Calculated properties

r²SCAN+rVV10 gives In4SbAs3 (space group P2_1/m, monoclinic) a crystal density of 5.69 g cm⁻³ and an E_coh per atom of 3.06 eV per atom.
r²SCAN gives Dy5Lu3Ru2Sn2 (space group F-43m, cubic) a crystal density of 9.68 g cm⁻³ and a density of states at the Fermi level of 0.63 per eV per atom.